First-principles data

| Crystal | Space group | System | Theory | Lattice constant a [Å] | Lattice constant b [Å] | Lattice constant c [Å] | Density [g/cm³] | Mean distance to the nearest neighbour [Å] | Shortest distance from Ti to its first shell of neighbours [Å] |
|---|---|---|---|---|---|---|---|---|---|
| TiSiS₂ | Pmm2 | +1% [100] uniaxial strain | PBE+D3(BJ) | 3.294 | 3.313 | 6.053 | 3.522 | 2.448 | 2.501 |